Calculated properties

formula & space group & case & theory & remark & result \\
\hline
amorphous In-Ga-Zn oxide (In:Ga:Zn = 1:3:2) & - & O atom (bonded to 1 Ga and 2 Zn; 2.82 Å from the defect) at an O vacancy (charge 0; the missing O was bonded to 3 Ga; nearest metals Ga at 1.4 Å, Ga at 1.7 Å, Ga at 2.1 Å, Ga at 3.5 Å and Ga at 3.5 Å) & r2SCAN & such values missed their lab check; a learned potential made the glass & oxygen-17 quadrupolar coupling C_Q 5.58 MHz; asymmetry parameter of the nuclear quadrupole interaction 0.36 \\
gaseous Cu(PMe3)⁻ & - & singlet, in loosely held pieces, anion of: (trimethylphosphine)copper & ωB97X-D3(BJ) & - & charge on the Cu atom from Hirshfeld population analysis (HPA) -0.82 e \\
the gas-phase dissociative ionization e⁻ + NiPr2 → CH3CHNCH(CH3)2⁺ + CH3 + 2 e⁻ & - & parent molecule: diisopropylaminyl radical & r2SCAN-D4//ωB97X-D3(BJ) & not checked against measurements & thermodynamic threshold energy at 0 K 8.95 eV \\
initially clean monoclinic ZrO$_{2}$(-111) with 5.3 O per nm² each replaced by 2 F & - & reaction O(surface) + 2 HF(g) → 2 F(surface) + H2O(g), 1.33 nm² surface cell & r2SCAN+rVV10 & not checked against measurements & mean reaction energy between zero coverage and this coverage -2.06 eV; mean ΔE$_{rxn}$ from 3.0 nm⁻² up to this coverage -1.66 eV \\
bare Cu(111) versus methylated amorphous SiO2 (a model of SiOCH), with 2.8 Si-CH3 and 1.4 OH per nm² & - & initial uptake of RuO4 after the inhibitor benzenethiol (100 Pa; a full layer wherever it stays), precursor at 10 Pa & transition-state theory on optB88-vdW//r2SCAN+rVV10 (no better than guessing on published processes) & r2SCAN+rVV10 missed its lab check on sticking probabilities; first steps on ideal surfaces, not a film's selectivity; one patch of a glass that a learned potential made; the slab may have a lower form; this approach missed its lab check on selectivity; uptake on SiOCH may be too low & log10 of the uptake rate ratio of Cu(111) to SiOCH at 150 °C 7.5; log10 of the uptake rate ratio of Cu(111) to SiOCH at 250 °C 6.1 \\
gas-phase dissociative electron attachment e⁻ + SnMe3(OMe) → SnMe3 + OCH3⁻ & - & - & ωB97M-V//ωB97X-D3(BJ) & not checked against measurements & thermodynamic threshold energy at 0 K 2.01 eV \\
aqueous H$_{2}$O$_{2}$ oxidation of the Si-C bond in a SiF$_{3}$-CH$_{3}$ cluster representing low-k SiCOH & - & stepwise oxidative pathway, 1 M etchant, 3 added explicit waters & ωB97M-V/SMD//B3LYP-D4 & this method missed its lab check; probably too high, as this functional overestimates saddles with a long O-O bond & Gibbs energy of the second transition state relative to the separated reactants (C-O forms, Si-C breaks and O-O breaks, 25 °C) 141.1 kJ/mol \\
an intermediate of the gas-phase ligand exchange RuCp2 + AlH3 → RuHCp + AlH2Cp & - & singlet, with both the old and the new bonds & PW6B95-D3(BJ)//ωB97X-D3(BJ) & not checked against measurements & enthalpy change from the free reactants at 298 K -23.9 kJ mol⁻¹ \\
silicon (Si) & Fd-3m & ordered substitutional alloy with C occupying 1/16 of the Si sites, neutral Si$_{15}$C supercell, space group F-43m, (111)[11-2] shear, all other stress components relaxed & r2SCAN & - & energy increase ΔE relative to the unsheared crystal at 1.4% shear strain 0.7 meV/atom; energy increase ΔE relative to the unsheared crystal at 3.5% shear strain 4.5 meV/atom; energy increase ΔE relative to the unsheared crystal at 7% shear strain 17.1 meV/atom; energy increase ΔE relative to the unsheared crystal at 10.5% shear strain 37.0 meV/atom; energy increase ΔE relative to the unsheared crystal at 14% shear strain 62.5 meV/atom; energy increase ΔE relative to the unsheared crystal at 17.5% shear strain 92.1 meV/atom \\
zinc-blende Ge$_{0.5}$Si$_{0.5}$ & - & P$_\text{Si}$ defect, modeled as ordered, charge state q = +1 & HSE06 & - & onsite force constant Φ$_{ii}$ of the phosphorus atom along any direction 12.3 eV/Å² \\
amorphous indium gallium zinc oxide (In:Ga:Zn = 5:1:6 in atomic ratio) with interstitial oxygen & - & at a site where it rests at charge 0 as a peroxide ion, with O bonded to Zn at 2.15 Å, In at 2.26 Å, Zn at 2.45 Å, and O bonded to Zn at 2.01 Å, In at 2.23 Å, Ga at 2.32 Å & DD-PBE0 & a learned potential made the glass; not checked against measurements, and a related check on crystals missed; a single hole may be bound too weakly; one site in one model; includes a lasting rearrangement of the glass & charge-state transition level (0/−1) under the CBM 0.06 eV; charge-state transition level (−1/−2) under the CBM 1.43 eV; acceptor ionization energy (0/−1) 2.79 eV; charge-state transition level (−1/−2) referenced to the VBM 1.43 eV \\
the gas-phase dissociation SnMe4 → SnMe3 + CH3 & - & - & ωB97M-V//ωB97X-D3(BJ) & not checked against measurements & BDE at 0 K 3.00 eV \\